Simulation summary

* Nb5Se2 [I4/mmm]: r2SCAN+D4 density 7.76 g/cm³, energy above competing phases 12 meV/atom, states at Fermi level 0.64 per eV per atom
* ordered Sr0.25Ca0.75NiS2O8 [C2]: HSEsol density 3.48 g/cm³, energy above competing phases 12 meV/atom
* GeSeCl2 [Pnna]: r2SCAN+rVV10 density 3.23 g/cm³, energy above competing phases 14 meV/atom, cohesive energy 3.17 eV/atom
* Sr3P2 [I-42d]: r2SCAN+rVV10 density 3.59 g/cm³, energy above competing phases -24 meV/atom, cohesive energy 3.86 eV/atom; vs experimental value: Sr3P2 (phase not stated): density 2.68 g/cm³
* P2S7 [P-1]: r2SCAN+rVV10 density 2.22 g/cm³, energy above competing phases -11 meV/atom, cohesive energy 3.36 eV/atom
* Ho3SbO7 [Cmcm]: r²SCAN density 8.48 g/cm³
* ordered FeGa0.5Al0.5 [Pmmm]: r²SCAN density 6.67 g/cm³, energy above competing phases 57 meV/atom, cohesive energy 4.07 eV/atom, states at Fermi level 0.41 per eV per atom
* ordered In0.5Ga0.5AlO3 [Cm]: r²SCAN density 5.15 g/cm³, energy above competing phases 65 meV/atom, cohesive energy 5.52 eV/atom
* Co8Ni8Si32B [P4/mmm], non-spin-polarized: r²SCAN density 5.02 g/cm³, cohesive energy 5.03 eV/atom, states at Fermi level 0.161 per eV per atom
* Mg2Rh3Si [R-3m]: r²SCAN density 7.00 g/cm³, energy above competing phases 166 meV/atom, cohesive energy 4.67 eV/atom, states at Fermi level 0.60 per eV per atom
* K24Ag7RhF48 [P-1]: r²SCAN density 3.42 g/cm³, energy above competing phases -2 meV/atom, cohesive energy 3.49 eV/atom
* TiCu3Zn [Cmcm]: r²SCAN density 7.91 g/cm³, energy above competing phases 22 meV/atom, cohesive energy 3.69 eV/atom, states at Fermi level 0.29 per eV per atom
* SrCu5Al7 [Imm2]: r²SCAN density 5.01 g/cm³, energy above competing phases 46 meV/atom, cohesive energy 3.84 eV/atom, states at Fermi level 0.23 per eV per atom
* Ni4Pt5 [I4/mmm]: r2SCAN+rVV10 density 16.89 g/cm³, energy above competing phases 1 meV/atom, cohesive energy 5.71 eV/atom, states at Fermi level 0.90 per eV per atom
* CuPtAsS2 [Cmc21]: r²SCAN density 7.55 g/cm³, cohesive energy 4.15 eV/atom, states at Fermi level 0.036 per eV per atom; vs experimental value: CuPtAsS2 (daomanite, Ama2): density 7.57 g/cm³
* YRh3P [I4mm]: r²SCAN density 8.71 g/cm³, energy above competing phases 15 meV/atom, cohesive energy 5.74 eV/atom, states at Fermi level 0.42 per eV per atom
* tetragonal copper cadmium germanium selenide: r²SCAN density 5.65 g/cm³, energy above competing phases 3 meV/atom, cohesive energy 3.27 eV/atom; vs experimental value: density 5.45 g/cm³ (α, stannite type)
* HfV3C [Pnma]: r²SCAN density 8.89 g/cm³, energy above competing phases 100 meV/atom, cohesive energy 5.94 eV/atom, states at Fermi level 0.76 per eV per atom
* PbBiS2F [P4/nmm]: r2SCAN+rVV10 density 7.38 g/cm³, energy above competing phases 5 meV/atom, cohesive energy 3.68 eV/atom
* HoNiGa4 [Cmcm]: r²SCAN density 8.37 g/cm³, energy above competing phases -3 meV/atom, states at Fermi level 0.29 per eV per atom
* La4Sb3S [P2/c]: r²SCAN density 6.03 g/cm³, energy above competing phases 29 meV/atom, cohesive energy 5.01 eV/atom, states at Fermi level 0.30 per eV per atom
* Ca7Ce8Re8AuH48 [R3m]: r²SCAN density 6.63 g/cm³, energy above competing phases 7 meV/atom, cohesive energy 3.65 eV/atom
* MoTe7S8O32 [P1]: r²SCAN density 4.09 g/cm³, energy above competing phases 117 meV/atom, cohesive energy 3.93 eV/atom
* Zr2PS2 [R-3m]: r2SCAN+rVV10 density 4.40 g/cm³, energy above competing phases 36 meV/atom, cohesive energy 6.01 eV/atom, states at Fermi level 0.34 per eV per atom